{"compound": "freestanding HfO2 membrane with (111) faces and 8 cation layers, derived from the polar oIII polymorph (Pca2_1)", "system": "polar axis along c, 4 O per surface replaced by 2 F each, per 45 Å² cell", "method": "r²SCAN+rVV10", "remark": "not checked against measurements", "Δd_2,3/d_bulk (cation layers counted from the positive-polarization face) [%]": 0.2, "Δd_3,4/d_bulk (cation layers counted from the positive-polarization face) [%]": 0.6, "Δd_4,5/d_bulk (cation layers counted from the positive-polarization face) [%]": 0.7, "Δd_5,6/d_bulk (cation layers counted from the positive-polarization face) [%]": 0.9, "Δd_6,7/d_bulk (cation layers counted from the positive-polarization face) [%]": 1.1}